Computed values

[PBEsol] monoclinic Sc₄O₃S₃ in P2/m, No. 10, P = 12 GPa: average volume per atom = 13.8 Å³ per atom
[LAK] cubic NbWMoNi in F4̄3m, No. 216: electronic DOS in a window of about ±0.2 eV centered on the Fermi energy = 1.095 states/eV per atom, mean carrier speed at the Fermi energy = 2.858 10⁵ m/s
[r2SCAN] monoclinic KFeTi₂F₁₁ in C2/m, No. 12: net magnetic moment μ = 0.27 μB/atom
[WC] Li2CdZnP2 in R3m, +1% biaxial strain in the (0001) plane: calculated direct band gap = 0.891 eV
[PBE] hexagonal ordered Hf₀.₅Ti₀.₅N in P6̄m2, No. 187, -3% (101̄0) biaxial strain: electronic DOS in a window of about ±0.2 eV centered on the Fermi energy = 0.654 states/eV per atom, near-EF spin polarization = 11.19 %, largest atomic spin magnetic moment = 0.254 μB
[PET-OMAD-S (machine-learned potential)] orthorhombic VTaSi₄ in Amm2, No. 38: bulk elastic modulus = 162 GPa
[r²SCAN+D3(BJ)] monoclinic CuSbBr₂I₂ in P2/m, No. 10, P = 1.5 GPa: calculated direct band gap = 0.428 eV
[PBEsol] CuP2 in P21/c, +2.4% uniaxial strain along [010], other dimensions held (remark: doubtful): hole conductivity effective mass (directional harmonic mean) = 0.407 m_e
[PBE] tetragonal Ba₂BiVO₆ in I4/m, No. 87: E_form = -2.39 eV per atom
[r2SCAN] orthorhombic CrO₃ in Ama2, No. 40 (remark: doubtful): hole conductivity effective mass (directional harmonic mean) = 2.208 m_e
[Stillinger-Weber (force field)] CdHgZnS3 in P3m1, -3.6% biaxial strain in the (0001) plane, other dimensions held: lowest q = 0 optical phonon frequency ν_opt (minus sign if imaginary) = 62.25 cm⁻¹
[PBEsol] tetragonal Mo2B in I4/mcm: calculated band gap = 0.00 eV; vs experiment: band gap = 0 eV (a metal, no gap)